compound	symmetry	system	functional	strain energy E_s [meV/atom]	uniaxial stress (tension positive) [GPa]
PbTiO3	R3m, rhombohedral	under uniaxial strain of +2% in the [0001] direction, other dimensions fixed	PBEsol	2.521	3.642